[r2SCAN+rVV10] RbAuI2Br2 (P21/c): volume per atom = 35.7 Å³/atom
[r2SCAN] Ba3Pd2Ga2 (Immm): K0 = 35 GPa
[r2SCAN+rVV10] C16H11ClOSe (P-1): zz component of the Cl electric-field-gradient tensor in its principal axis system = 34.3 ×10²¹ V/m², Cl-site field-gradient asymmetry parameter = 0.13, abs(CQ) for Cl = 67.8 MHz, highest zero-field quadrupole resonance frequency of the Cl nuclei = 34.0 MHz
[r2SCAN] ZrPd2Zn2 (C2/m): worst-axis ρ0λ = 19.6 ×10⁻¹⁶ Ω m²